Computed values

HSE06 on r²SCAN geometries predicts that an O atom (bonded to 1 In, 1 Ga and 1 Zn at 1.81 to 2.07 Å) in low-density a-InGaZnO₄ (ρ = 4.75 g/cm³) (non-defective cell, melt-quench realization 8) (remark: such values missed their lab check; a learned potential made the glass) has a ¹⁷O quadrupolar coupling constant C_Q of 5.36 MHz.